Simulation summary

formula	case	functional	remark	equilibrium defect charge for any Fermi-level position in the band gap of 4H-SiC [e]
near-interfacial Si-site C in the SiO2/4H-SiC(11-20) system	6.8 Å into the 4H-SiC from interface 1	TASK	one site in one model; shallow levels aren't counted	0.00